* LuYIr6B2C2 [P-6m2]: SevenNet-l3i5 (machine-learned potential) formation energy -0.29 eV/atom
* Ti2Ag, (001) film, approximately 12 Å thick: LDA lattice parameter along the a axis 2.852 angstrom, average nearest-neighbor distance 2.788 angstrom, z_max − z_min of the atomic positions 9.822 angstrom
* anatase-type stannic oxide: r²SCAN lattice parameter along the a axis 3.999 angstrom, lattice constant c 10.20 angstrom
* alpha-quartz SiO2 [P3121], neutral Li interstitial, 27-atom cell: PBEsol largest host-atom relaxation distance 0.179 angstrom
* Zr3GeSi2N8 [Pm]: PBEsol (remark: doubtful) hole effective mass (harmonic mean over directions) 1.403 m₀
* MnP-type NiSi [Pnma], neutral Si-on-Ni antisite, 32-atom cell: PBE density of states N(E) averaged over approximately EF ± 0.4 eV 0.349 states/eV per atom
* L10 MnGa [P4/mmm], (110) surface, 11.3 Å film: LDA (remark: doubtful: it includes the strain energy of another functional's geometry) specific surface energy 1.81 J m⁻²
* monoclinic Al3In2As3Sb2 [Cm], neutral arsenic vacancy (site 2 of 3), 30-atom host supercell: PBEsol mean radial displacement of the defect's first coordination shell (positive outward) -0.185 angstrom, largest host-atom relaxation distance 1.046 angstrom
* CoF2 [P42/mnm], neutral F vacancy, 24-atom cell, F-rich: PBEsol energy of formation 4.41 eV
* tetragonal Co2Cu(100) surface [I4/mmm], 5.1 Å slab: MEAM (force field) specific surface energy 2.04 J m⁻²
* 2H-MoTe2 [P63/mmc], sheet, 1 layer: rev-vdW-DF2 valence band maximum below the vacuum level 5.10 eV; vs experiment: MoTe2 (P63/mmc): ionisation energy = 4.9 eV ((0001) face, photoemission)
* cadmium(II) telluride(110) surface, 20.6 Å slab: PBE E_vac − E_CBM 4.14 eV; vs experiment: CdTe (zinc blende, F-43m): electron affinity = 4.3 eV
* Si2CGe [P3m1], B substituting for C (site 2 of 2), 12.5% B: r²SCAN density of states N(E) averaged over approximately EF ± 0.4 eV 0.088 states/eV per atom
* monoclinic BaSnS2(010) surface [P21/c], 18.1 Å slab: PBEsol calculated energy gap 1.68 eV; vs experiment: bulk BaSnS2 (monoclinic, P21/c): band gap = 2.4 eV
* alpha-stannous oxide [P4/nmm], sheet, 1-layer: MACE-MPA-0 (machine-learned potential) (remark: doubtful: it includes the strain energy of another functional's geometry) formation energy -1.35 eV/atom
* In2PAs [P213]: r²SCAN calculated energy gap 0.00 eV
* In5PAs3Sb [R3m], (11-20) surface, 6.5 Å film: PBEsol average nearest-neighbor distance 2.624 angstrom, separation of the film's two opposite outermost atomic planes 5.262 angstrom, shortest interatomic contact 2.517 angstrom
* InGa3Al2P2As4 [P1], neutral P-on-As antisite (site 4 of 8), 24-atom cell: PBEsol mean radial displacement of the defect's first coordination shell (positive outward) -0.061 angstrom, largest host-atom relaxation distance 0.069 angstrom
* orthorhombic tantalum(V) oxide(010) surface [Cmmm], 19.5 Å slab: PBEsol specific surface energy 0.74 J m⁻²
* orthorhombic tungsten tetraboride [Immm], boron-site carbon, +1.5% biaxial strain in the (001) plane, 1/32 doping: PET-MAD-S 1.6 (machine-learned potential) energy of substitution 2.06 eV
* trigonal TiMoSe2Te2 [P3m1]: r²SCAN+D3(BJ) density of states N(E) averaged over approximately EF ± 0.4 eV 0.308 states/eV per atom
* CaN2 [I4/mmm], (100) surface, 7.2 Å film: PBEsol work function 2.52 eV
* orthorhombic TiCoSi [Pnma]: PET-MAD-S 1.6 (machine-learned potential) atomic volume 12.8 Å^3/atom
* cubic KBa3 [Fm-3m]: PET-MAD-S 1.6 (machine-learned potential) alloy formation energy referenced to the Im-3m phases of potassium and barium 109.4 meV/atom
* orthorhombic CrGaS2Br2 [Pmm2]: PBEsol net magnetization 0.50 μB/atom
* gallium(III) nitride(10-10) surface, 11.0 Å slab: LDA (remark: doubtful: it includes the strain energy of another functional's geometry) specific surface energy 1.92 J m⁻²
* orthorhombic TiNbGe4 [Amm2], neutral interstitial carbon, 30-atom host supercell: PBE density of states N(E) averaged over approximately EF ± 0.4 eV 0.506 states/eV per atom
* tetragonal MgCu2ZrC2 [P4/mmm]: PBEsol density of states N(E) averaged over approximately EF ± 0.4 eV 0.475 states/eV per atom
* orthorhombic ordered TaSi0.5Ge0.5 [Imm2]: vdW-DF-C09 density of states N(E) averaged over approximately EF ± 0.4 eV 0.421 states/eV per atom
* LiMgN [Pnma], (001) surface, 10.0 Å film: PBE (remark: doubtful: it includes the strain energy of another functional's geometry) specific surface energy 1.74 J m⁻²
* orthorhombic Ta4NbWC2N4 [Imm2]: LDA density of states N(E) averaged over approximately EF ± 0.4 eV 0.143 states/eV per atom, enthalpy of mixing ΔH_mix from the Amm2 end members Ta2NbCN2 and Ta2WCN2 -16.59 meV/atom
* rock-salt lead(II) selenide(001) surface, 15.4 Å slab: PBE (remark: doubtful: it includes the strain energy of another functional's geometry) specific surface energy 0.19 J m⁻²